Simulation summary

HISS run on dangling bond on twofold Si-coordinated N with H added near the Si2N2O/Si(001) interface, at a depth of 4.6 Å in amorphous Si2N2O from interface 1 (remark: one site in one model; a lower structure may be missing; not checked against measurements) finished: binding energy (positive if bound) relative to a free H atom (charge 0 before and after) = 4.70 eV, binding energy (positive if bound) relative to a free H atom (Fermi level at the VBM of Si) = 4.64 eV, binding energy (positive if bound) relative to a free H atom (Fermi level at mid-gap of Si) = 3.94 eV, binding energy (positive if bound) relative to a free H atom (Fermi level at the CBM of Si) = 3.23 eV
a collision-limit estimate on ωB97M(2)//PBE0-D3(BJ) run on gas-phase reaction Si(NMe2)2(OH)2 → Si(NMe2)2(OH) + OH (remark: not checked against measurements) finished: log10 of an upper bound on the high-pressure rate constant in s⁻¹ (200 °C) = -43.6, log10 of an upper bound on the high-pressure rate constant in s⁻¹ (300 °C) = -32.8, log10 of an upper bound on the high-pressure rate constant in s⁻¹ (400 °C) = -25.1
DFT-r2SCAN run on amorphous InGaZnO4 quenched at 3 K/ps, In atom (neighbours O at 2.05, 2.15 and 2.33 Å; nearest metal Ga at 3.20 Å; 1.7 Å from the defect) with the most spin in its sphere at an O vacancy (charge +1; the missing O was bonded to 1 In, 1 Ga and 2 Zn; nearest metals In at 1.7 Å, Ga at 2.0 Å, Zn at 2.3 Å, Zn at 2.6 Å and Ga at 3.5 Å) (remark: not checked against measurements; a learned potential made the glass; this method's Ga and In couplings were 30 to 70% too small in two measured radicals; the isotropic part lacks core polarization; this form is never the stable one in HSE06) finished: isotropic ¹¹⁵In hyperfine coupling = 6299 MHz, principal ¹¹⁵In hyperfine value (smallest in size) = 6193 MHz, principal ¹¹⁵In hyperfine value (middle in size) = 6194 MHz, principal ¹¹⁵In hyperfine value (largest in size) = 6510 MHz
transition-state theory on ωB97M-V//r2SCAN+rVV10 run on a-SiO2 with an OH site density of 4.1 sites/nm², reaction [C2H3O2]* + Ru(dmbd)(CO)3 → [C2H3O2]Ru(dmbd)(CO)2* + CO (Ru(dmbd)(CO)3 = tricarbonyl(2,3-dimethylbutadiene)ruthenium) at a full inhibitor layer of acetic acid (bound by AcOH + OH* → C2H3O2* + H2O; 3.4 per nm²), less one molecule per cell,, 1.45 nm² periodic slab, gas held at 10 Pa (remark: not checked against measurements; an unconfirmed saddle; one patch of a glass that a learned potential made; the slab has a lower form; with estimated vibrations) finished: Arrhenius activation energy of the reaction from the adsorbed state (250 °C) = 1.73 eV, log10 of the rate constant of the reaction from the adsorbed state in s⁻¹ (250 °C) = -2.7, log10 of the reverse rate constant in s⁻¹ (250 °C) = 6.5, log10 of the reaction probability per collision (250 °C) = -14.7
harmonic transition-state theory on RPBE//rev-vdW-DF2 run on dissociation step *Co(CO)2 → *Co(CO) + *CO on the (100) facet of CoSi terminated by both Co and Si (remark: no saddle was found on the path) finished: log10 of the forward rate constant in s⁻¹ (200 °C) = 9.9, log10 of the forward rate constant in s⁻¹ (300 °C) = 10.6, log10 of the forward rate constant in s⁻¹ (400 °C) = 11.1, log10 of the backward rate constant in s⁻¹ (300 °C, per site at unit coverages) = 10.7
scalar-relativistic r2SCAN run on isolated neutral Co–Pt diatomic system, lowest electronic state found, unrestricted calculation finished: net number of unpaired spins (0.35 Å apart) = 1, net number of unpaired spins (0.4 Å apart) = 1, net number of unpaired spins (0.45 Å apart) = 1, net number of unpaired spins (0.5 Å apart) = 1, net number of unpaired spins (0.7 Å apart) = 3, net number of unpaired spins (0.8 Å apart) = 3
r2SCAN+rVV10 run on interstitial C inside the layer in free-standing monolayer 1T-SnS2 (remark: depends on the cell's size; the same atoms are lower as another defect; not checked against measurements) finished: binding energy of the free neutral atom to the sheet (positive if bound) = 3.85 eV
optB88-vdW//rev-vdW-DF2 run on CHCHCCH* → C2H2* + CHC* on Mo(110) (remark: the same calculation in rev-vdW-DF2 missed its lab check) finished: activation barrier from the adsorbed reactant = 0.46 eV